InNbO4 (P2/c) was studied in DFT-PBEsol, where its energy of formation equals -2.4 eV/atom.
Co₂SbAsO₆ (Cmcm) was studied in PBE+U, where its energy of formation equals -1.6 eV/atom.
SrCoIn (Pnma) was studied in DFT (LDA), where its energy of formation equals 0.0 eV/atom.
Within OFR2, Cd₃GeS₃Te (Amm2) (remark: doubtful: it includes the strain energy of another functional's geometry) is found to have an energy of formation of -0.5 eV/atom.